DFT results

crystal & space group & method & electron occupation of the 4d subshell per zirconium atom & zirconium 4d band centre (filled states only, Fermi level at zero) [eV] & electron occupation of the 4s subshell per gallium atom & gallium 4s band centre (filled states only, Fermi level at zero) [eV] & electron occupation of the 4p subshell per gallium atom & gallium 4p band centre (filled states only, Fermi level at zero) [eV] \\
\hline
ZrGa$_3$ & Pm$\bar{3}$m & r2SCAN & 3.3 & -3.03 & 1.1 & -6.85 & 2.0 & -4.27 \\